Calculated properties

- YZrSb (I4/mmm): r²SCAN (remark: the magnetic order is undecided) largest atomic moment 0.10 μB, magnetisation 0.06 T, size of the spin polarisation at Fermi level 26 %, lead of parallel spins over the best other order 0.0 meV per magnetic atom
- Lu₈Y₇MoO₂₄ (P3̄m1): r2SCAN0 largest atomic moment 1.88 μB, magnetisation 0.00 T, lead of parallel spins over the best other order -1 meV per magnetic atom
- Ni₅Pt₄ (I4/mmm): r2SCAN+rVV10 largest atomic moment 1.02 μB, magnetisation 0.60 T, size of the spin polarisation at Fermi level 75 %, lead of parallel spins over the best other order 43 meV per magnetic atom
- Mg₇NiTa₁₆O₄₈ (Fmmm): HSE (remark: the magnetic order is undecided) largest atomic moment 1.73 μB, magnetisation 0.03 T
- VMnCo₄Si₂ (R3̄m): r²SCAN largest atomic moment 3.27 μB, magnetisation 1.05 T, size of the spin polarisation at Fermi level 100 %, lead of parallel spins over the best other order 54 meV per magnetic atom
- Ti₄InN (P6₃/mmc): r²SCAN (remark: the magnetic order is undecided) largest atomic moment 0.70 μB, magnetisation 0.00 T, size of the spin polarisation at Fermi level 0.00 %, lead of parallel spins over the best other order -4 meV per magnetic atom
- FeSb₂Se₄ (C2/m): r2SCAN+rVV10 largest atomic moment 3.38 μB, magnetisation 0.00 T, lead of parallel spins over the best other order -31 meV per magnetic atom
- V₂Se₃S (Pm): r2SCAN+rVV10 largest atomic moment 1.18 μB, magnetisation 0.22 T, size of the spin polarisation at Fermi level 61 %, lead of parallel spins over the best other order 5 meV per magnetic atom